Sr₂CuAl₇ (#115) | DFT-r2SCAN | transport spin polarization (negative if minority spins dominate): 0.00 % | minimum plasma frequency over all directions: 1.93 eV | plasma frequency maximized over polarization directions: 4.88 eV | ρλ figure of merit: 22.6 10⁻¹⁶ Ω m² | best-axis resistivity scaling figure of merit ρ_0 × λ: 16.8 10⁻¹⁶ Ω m² | ρ × λ (worst-case axis): 71.7 10⁻¹⁶ Ω m²
Ti₃Rh₅ (#55) | DFT-r2SCAN | transport spin polarization (negative if minority spins dominate): 0.00 % | minimum plasma frequency over all directions: 2.90 eV | plasma frequency maximized over polarization directions: 3.33 eV | ρλ figure of merit: 18.7 10⁻¹⁶ Ω m² | best-axis resistivity scaling figure of merit ρ_0 × λ: 15.9 10⁻¹⁶ Ω m² | ρ × λ (worst-case axis): 22.8 10⁻¹⁶ Ω m²
CoNiAl₂ (#123) | DFT-r2SCAN | transport spin polarization (negative if minority spins dominate): 44 % | minimum plasma frequency over all directions: 5.56 eV | plasma frequency maximized over polarization directions: 6.37 eV | ρλ figure of merit: 9.7 10⁻¹⁶ Ω m² | best-axis resistivity scaling figure of merit ρ_0 × λ: 8.9 10⁻¹⁶ Ω m² | ρ × λ (worst-case axis): 11.9 10⁻¹⁶ Ω m²
HfIr3 (Pm-3m) | DFT-r2SCAN | transport spin polarization (negative if minority spins dominate): 0.00 % | minimum plasma frequency over all directions: 5.94 eV | plasma frequency maximized over polarization directions: 5.94 eV | ρλ figure of merit: 8.5 10⁻¹⁶ Ω m² | best-axis resistivity scaling figure of merit ρ_0 × λ: 8.5 10⁻¹⁶ Ω m² | ρ × λ (worst-case axis): 8.5 10⁻¹⁶ Ω m²
FeCo₂Al₈ (#71) | DFT-r2SCAN | transport spin polarization (negative if minority spins dominate): 0.00 % | minimum plasma frequency over all directions: 2.13 eV | plasma frequency maximized over polarization directions: 3.75 eV | ρλ figure of merit: 31.5 10⁻¹⁶ Ω m² | best-axis resistivity scaling figure of merit ρ_0 × λ: 18.4 10⁻¹⁶ Ω m² | ρ × λ (worst-case axis): 51.2 10⁻¹⁶ Ω m²
CaRh (#221) | DFT-r2SCAN | transport spin polarization (negative if minority spins dominate): 0.00 % | minimum plasma frequency over all directions: 6.31 eV | plasma frequency maximized over polarization directions: 6.31 eV | ρλ figure of merit: 9.5 10⁻¹⁶ Ω m² | best-axis resistivity scaling figure of merit ρ_0 × λ: 9.5 10⁻¹⁶ Ω m² | ρ × λ (worst-case axis): 9.5 10⁻¹⁶ Ω m²